{"formula": "cubic Gd3Sc5O12", "sg": "Ia-3d", "case": "at T = 300 K", "xc": "r²SCAN", "phonon frequency below which 50% of the heat is carried [cm⁻¹]": 45, "phonon frequency below which 90% of the heat is carried [cm⁻¹]": 166}
{"formula": "tetragonal Gd2IrPb", "sg": "P4/mmm", "xc": "r²SCAN", "Ir-site Vzz [×10²¹ V/m²]": 4.88, "(Vxx − Vyy)/Vzz at the Ir site": 0.00}
{"formula": "Sr4Ca3Ag2", "sg": "C2/m", "xc": "r²SCAN", "magnetization M [μB per atom]": 0.00}
{"formula": "NdCdCr2O8", "sg": "I-4m2", "xc": "r2SCAN+U shifted to the HSE06 gap", "remark": "4f levels left out", "direct-transition absorption coefficient α(589 nm) [per μm]": 36}
{"formula": "cubic Gd4MgRh", "sg": "F-43m", "xc": "r²SCAN", "Bader partial charge averaged over Mg sites [e]": -0.64}
{"formula": "orthorhombic strontium hafnate", "sg": "Pnma", "case": "hafnium self-interstitial, growth conditions giving the lowest defect formation energy", "xc": "r2SCAN with HSE06 band edges", "formation energy at the VBM for charge state +4 [eV]": -10.85, "formation energy at the VBM for charge state +3 [eV]": -6.27, "formation energy at the VBM for charge state +2 [eV]": -2.23, "formation energy at the VBM for charge state +1 [eV]": 2.90, "formation energy at the VBM for charge state 0 [eV]": 7.53, "formation energy at the VBM for charge state -1 [eV]": 12.96}
{"formula": "CrNiPd4", "sg": "C2/m", "xc": "r²SCAN", "Bader partial charge averaged over Cr sites [e]": 1.01, "Bader partial charge averaged over Ni sites [e]": 0.28, "Bader partial charge averaged over Pd sites [e]": -0.32}
{"formula": "monoclinic La(SeO4)F", "sg": "C2/m", "xc": "r²SCAN", "La a-axis RMS displacement at 298 K [angstrom]": 0.093, "u_rms(La) along b at 298 K [angstrom]": 0.097, "root-mean-square displacement of lanthanum along the c axis at 298 K [angstrom]": 0.089, "Se a-axis RMS displacement at 298 K [angstrom]": 0.093, "u_rms(Se) along b at 298 K [angstrom]": 0.106, "root-mean-square displacement of selenium along the c axis at 298 K [angstrom]": 0.083}